At the r2SCAN meta-GGA level, interstitial Li in amorphous Al2SiO5 (most stable site in each amorphous cell, cell-averaged) (remark: not checked against measurements; a learned potential made the glass; charge or spin leaves the guest in some cells) shows a transition level above valence band (+1/0) of 4.34 eV.

At the r2SCAN with HSE06 band edges level, tellurium on the silicon site in FeSi-type RuSi (remark: an unsure finite-size correction; spin-orbit coupling matters here, and is left out; a level near a band edge may be too shallow; may be too deep; a charge may not be stable; only probably shallow; this method missed its lab check) shows a transition level above valence band (+1/0) of 0.70 eV and a transition level below conduction band (+1/0) of 0.05 eV.